Simulation summary

formula; symmetry; theory; result
Rh2ZnAl8; C2/m, monoclinic; r2SCAN; "optical reflectivity R at 450 nm 59 %; optical reflectivity R at 550 nm 59 %; optical reflectivity R at 633 nm 60 %; optical reflectivity R at 650 nm 59 %"
BaSr3Au; Pm-3m, cubic; r2SCAN; "real relative permittivity (n² − k²) at 633 nm -5.8; ε″(633 nm) 8.9"
Pd6InAs; P4/mmm, tetragonal; HSE06; calculated band gap in the presence of spin-orbit coupling 0.00 eV
Ca2TiMoO6; P2_1/c, monoclinic; r2SCAN+U; "electron occupation of the 3d subshell per titanium atom 1.9; Ti 3d-band center vs. VBM (occupied states) -4.54 eV; electron occupation of the 4d subshell per molybdenum atom 3.8; Mo 4d-band center vs. VBM (occupied states) -4.01 eV; electron occupation of the 2p subshell per oxygen atom 5.1; O 2p-band center vs. VBM (occupied states) -3.68 eV"
La2Pd4GaAl3; P-4m2, tetragonal; r2SCAN; "wavelength of the reflectance dip 390 nm; reflectivity at the dip 32 %"
ZrRu3C; Pm-3m, cubic; r2SCAN; "real relative permittivity (n² − k²) at 633 nm 21; ε″(633 nm) 17"
NaH4I; Immm, orthorhombic; r2SCAN+rVV10; "mean Na Bader volume 10.1 Å^3; mean H Bader volume 10.4 Å^3; mean I Bader volume 61.6 Å^3"
CaY2O4; Cmcm, orthorhombic; r2SCAN shifted to the HSE06 gap; "E_onset (direct absorption, α = 1/μm) 5.21 eV; calculated absorption onset energy minus bandgap 0.49 eV; E_onset (direct absorption, α = 10/μm) 5.89 eV; absorption coefficient at 589 nm from direct transitions 0.00 per μm; theoretical maximum power conversion efficiency of a 0.5 μm thick solar cell from direct absorption 0.0 %"
LaNiCuAs2; I-4m2; r2SCAN; "plasma frequency 3.97 eV; √⟨v_F²⟩ 4.60 ×10⁵ m/s; ρλ 15.1 ×10⁻¹⁶ Ω m²; smallest principal plasma frequency 3.78 eV; maximum plasma energy ħω_p 4.07 eV; ρλ product along the best axis 14.6 ×10⁻¹⁶ Ω m²"
Pt5Au; P4/mmm, tetragonal; r2SCAN; "imaginary dielectric function ε2 (interband only) at 3 eV 11; imaginary dielectric function ε2 (interband only) at 5 eV 4.5"
La3AlC3; Pmma; r2SCAN+rVV10; "mean La Bader volume 24.2 Å^3; mean Al Bader volume 27.6 Å^3; mean C Bader volume 17.3 Å^3"
La6Rh2IrPt; R3, rhombohedral; r2SCAN; "La 5d contribution to N(EF) in states per eV per La atom 0.68; La 4f contribution to N(EF) in states per eV per La atom 0.077; Rh 4d contribution to N(EF) in states per eV per Rh atom 0.16; Ir 5d contribution to N(EF) in states per eV per Ir atom 0.15; Pt 5d contribution to N(EF) in states per eV per Pt atom 0.094"